Computed values

crystal, symmetry, system, method, remark, "Zr-rich equilibrium activation enthalpy of diffusion via V_Zr, with its most stable site as the zero of energy [eV]", "activation energy for Zr-vacancy-mediated diffusion at equilibrium under B-rich conditions, referenced to the most stable site [eV]"
hexagonal ZrB₂, "P6/mmm, #191", "dissolved V, rich limits set by the pure elements or spontaneous vacancies, ignoring other compounds", optB86b-vdW on r2SCAN geometries, the same calculation in r2SCAN missed its lab check; may not be converged with the cell's size; this route is in doubt, 10.59, 7.43